{"formula": "hydrogen-terminated Si(111) surface with one H atom bonded to each topmost Si", "case": "reaction Si-H* + ZrCl4 → Si-ZrCl3* + HCl (ligand exchange on a hydrogen-ended surface), calculated in a cell of 1.15 square nanometers", "xc": "r2SCAN+rVV10", "remark": "its k-points omit Γ, so the gap may be too wide", "lowest unoccupied eigenvalue of the final-state slab (E_vac = 0, any gas-phase product removed) [eV]": -3.78}
{"formula": "monoclinic (P21/c) ZrO2 with Ga on 3.12% of the cation sites and F on 1.56% of the anion sites", "case": "stress-free, one quasi-random Zr31GaO63F cell", "xc": "DFT-PBEsol", "remark": "not checked against measurements", "min(a_pc, b_pc, c_pc) [Å]": 5.128, "median of the three pseudocubic lattice parameters [Å]": 5.196, "pseudocubic long-axis length [Å]": 5.307}
{"formula": "protonolysis reaction RhCl3(g) + N2H4(g) → Rh(NH2NH)Cl2(g) + HCl(g)", "xc": "ωB97X-D3(BJ)", "remark": "a ground state's spin is unsure", "Rh–Cl interatomic distance for the bond that reacts in the first reactant [Å]": 2.16, "Mayer bond order in reactant 1 of the Rh–Cl bond involved in the reaction": 1.09, "Hirshfeld charge of Rh in the first reactant [e]": 0.47}
{"formula": "reaction Rh(acac)(cod)* + O* → Rh(cod)* + CH3C(O)2CHC(CH3)O* on Rh(211)", "case": "acac: acetylacetonate, cod: 1,5-cyclooctadiene", "xc": "RPBE//rev-vdW-DF2", "remark": "a lower path, on which other bonds change too, may exist; only an estimate, as no saddle converged", "reaction barrier referenced to the separately adsorbed reactants [eV]": 2.06}
{"formula": "unsupported (111) nanosheet comprising 3 cationic layers of orthorhombic Pbcn-ZrO2", "case": "indexed with a = 5.0 Å, b = 5.6 Å, c = 5.2 Å, no adsorbates", "xc": "HSE06 on r2SCAN+rVV10 geometries", "remark": "not checked against measurements", "E_rel of the parent crystal (reference: bulk monoclinic P21/c) [meV per cation]": 112.1}
{"formula": "AlN(10-10) slab, initially bare, with Cl surface coverage of 4.3 atoms per square nanometre", "case": "reaction HCl(g) → Cl(surface) + 1/2 H2(g), simulation cell with a 0.93 nm² cross-section parallel to the surface", "xc": "HSE06//r2SCAN+rVV10", "remark": "not checked against measurements; a rebuilt layer, which a real surface needn't reach", "mean differential reaction energy over the range from zero to this coverage [eV]": -0.88}
{"formula": "a-InGaZnO4 cooled at a rate of 3 × 10¹² K/s", "case": "Zn atom (bonded to 4 O at 1.94 to 2.01 Å), defect-free, melt-quenched sample 3", "xc": "DFT-r2SCAN", "remark": "such values missed their lab check; a learned potential made the glass", "nuclear quadrupole coupling constant C_Q of ⁶⁷Zn [MHz]": 15.7, "electric field gradient asymmetry parameter": 0.71}
{"formula": "gaseous WSCl3", "case": "name: trichlorosulfidotungsten", "xc": "ωB97M-V without VV10//ωB97X-D3(BJ)", "remark": "not checked against measurements", "average static electronic dipole polarizability [Å^3]": 15.9}
{"formula": "polar orthorhombic (Pca21) ZrO2 with Sn on 12.5% of the cation sites", "case": "fully relaxed, single Zr28Sn4O64 SQS", "xc": "DFT (LDA)", "remark": "not checked against measurements", "bulk modulus K (VRH) [GPa]": 201, "shear modulus (Voigt–Reuss–Hill average) [GPa]": 105}
{"formula": "NH2/OH/NH-terminated amorphous Si2N2O (1.7, 3.4 and 3.4 groups/nm², respectively)", "case": "reaction O-[C3H9Si]* + MoO2Cl2 → O-MoOCl2(O[C3H9Si])* at a full inhibitor layer of (dimethylamino)trimethylsilane (bound by SiMe3(NMe2) + H* → SiC3H9* + C2H7N; 2.5 per nm²), 1.18 nm² supercell, gas pressure 10 Pa", "xc": "transition-state theory on HSE06-D3(BJ)//r2SCAN+rVV10", "remark": "not checked against measurements; its edge-sharing tetrahedra may be unusually reactive; one patch of a glass that a learned potential made; the product can fall back, so it assumes a further step that takes 1 s; the slab has a lower form; with estimated vibrations", "log10 of the net turnover frequency in s⁻¹ at 250 °C, neglecting competing reactions": -14.4, "log10 of the net turnover frequency in s⁻¹ at 400 °C, neglecting competing reactions": -12.6, "log10 of the net turnover frequency in s⁻¹ at 550 °C, neglecting competing reactions": -12.9}
{"formula": "bare W(110)", "case": "ordered monolayer of the carboxylic acid C12H24O3 (R-COOH → RCOO* + ½ H2, R = 11-hydroxyundecyl), 4.72 molecules per nm², 1 per cell", "xc": "optB88-vdW on rev-vdW-DF2 geometries", "remark": "not checked against measurements", "energy of reaction per attached molecule starting from the unfunctionalised substrate and the gas (negative if downhill) [eV]": -3.61}
{"formula": "SiH3OH adsorbed on Ru/Si-terminated CsCl-type RuSi(110)", "xc": "optB88-vdW//rev-vdW-DF2", "remark": "the same calculation in rev-vdW-DF2 missed its lab check on binding energies", "harmonic Gibbs free energy of adsorption at 10 Pa and 200 °C [eV]": -0.30, "harmonic Gibbs free energy of adsorption at 10 Pa and 300 °C [eV]": -0.04, "harmonic Gibbs free energy of adsorption at 10 Pa and 400 °C [eV]": 0.21}
{"formula": "zinc blende Al0.75Sc0.25N with Ca on 18.8% of the cation sites and compensating vacancies on 6.25% of the N sites", "case": "stress-free, one quasi-random Al27Sc12Ca9N45 cell", "xc": "r2SCAN+rVV10", "volume per cation [Å^3]": 24.81}
{"formula": "amorphous 10:1:1 indium-gallium-zinc oxide", "case": "O atom (bonded to 3 In and 1 Zn; 3.28 Å from the defect) at an O vacancy holding one H (charge +1; as H on metal; the missing O was bonded to 3 In; nearest metals In at 2.1 Å, In at 2.3 Å, In at 2.4 Å, In at 2.9 Å and Zn at 3.2 Å)", "xc": "DFT-r2SCAN", "remark": "not checked against measurements; a learned potential made the glass; without the cell's charged background, about 0.2 eV higher per unit of positive charge; with the core hole its sign may differ", "initial-state O 1s core-level binding energy shift relative to the O average in the defect-free film [eV]": 0.45, "initial-state O 1s core-level shift (CLS) from the same atom's binding energy in the pristine structure [eV]": 0.07}
{"formula": "Pt interstitial in a-TiN", "case": "seeded in the largest open-volume sites and relaxed, site-averaged", "xc": "PBEsol on r2SCAN geometries", "remark": "not checked against measurements; a learned potential made the glass; the glass settled further at some sites", "solution energy relative to bulk Pt [eV]": 0.47}
{"formula": "In impurity at the Σ9 (114)[1-10] symmetric tilt grain boundary in body-centered cubic Mo", "case": "preferred segregation site, areal solute density 1/0.84 nm⁻²", "xc": "DFT-r2SCAN", "smallest In-Mo spacing around the In solute [Å]": 2.82, "Bader charge of the indium solute [e]": 0.14, "In solute Voronoi volume [Å^3]": 20.3}